First-principles data

- TiMoSSe3 (P-6m2), antimony substitutional on titanium (SbTi), 1 in 6: r2SCAN+D3(BJ) ΔE_sub 4.48 eV
- Y4LuP5 (I4/m): MACE-MPA-0 (machine-learned potential) average volume per atom 22.4 Å^3/atom
- Pb2Bi2S3Po2 (P-3m1), phosphorus substitutional on polonium (PPo), 1 in 8: rVV10 (remark: doubtful) ΔE_sub 1.07 eV
- Ag3SeF2(0 1 0) surface (Immm), 10.3 Å film: HSE03+SOC computed band-gap energy 0.00 eV
- InGa5Te4S2 (Cm), I substituting for Te (site 3 of 4), 12.5% I: AM05 computed maximum bandgap in the neighbourhood of the Fermi energy 0.739 eV, computed E_LUMO − E_HOMO 0.000 eV
- Pd6CuIn5 (C2/m), neutral Pd vacancy (next to 2 Cu, 6 In and 6 Pd), 24-atom cell: BEEF-vdW electronic DOS in a window of about ±0.4 eV centered on the Fermi energy 0.373 states/eV per atom
- TiIr5 (Cmmm): r²SCAN electronic DOS in a window of about ±0.4 eV centered on the Fermi energy 0.771 states/eV per atom
- CdHg2Zn2Te5(1 0 0) surface (C2), 15.0 Å film: r²SCAN VBM depth below vacuum 5.55 eV
- Cu2CdSiSe4 (Pmn2_1), carbon substitutional on selenium (CSe) (site 2 of 3), 1 in 16: HSE06 (remark: doubtful: it includes the strain energy of another functional's geometry) ΔE_sub 4.52 eV
- Pb2ZrTiO6 (Cm), neutral zirconium monovacancy (VZr), 40-atom cell, from the pure elements: AM05 (remark: doubtful: it includes the strain energy of another functional's geometry) E_f 13.60 eV
- NbPt7 (C2/m): OFR2 electronic DOS in a window of about ±0.4 eV centered on the Fermi energy 0.815 states/eV per atom
- MgBeSnPbAs4 (I-4): r²SCAN ΔEf -0.24 eV/atom
- Y4CuIn(0 1 0) surface (P2_1/m), 13.9 Å film: HSE06 computed band-gap energy 0.00 eV
- In3GaAl4Sb3As5 (Pm): vdW-DF2 computed band-gap energy 0.00 eV
- Sn2PtS2Se4 (P3m1), arsenic substitutional on sulfur (AsS) (next to 3 Pt), 1 in 8: r2SCAN+rVV10 lattice constant a 3.751 angstrom, c-axis lattice parameter 17.28 angstrom, ⟨d⟩ from the doped site to its 3 NNs 2.500 angstrom, relative change in volume per atom -0.579 %
- fluorite-type PtSn2 (Fm-3m): r²SCAN K0 107 GPa